PET-MAD-S 1.6 (machine-learned potential) predicts that Ti3NbSiC2 (space group Cmcm) has a volume of 12.8 Å³ per atom.

mBEEF gives RuFe2ZnC (space group P4/mmm) (+3.6% uniaxial strain along [001], other dimensions held) a calculated band gap of 0.00 eV.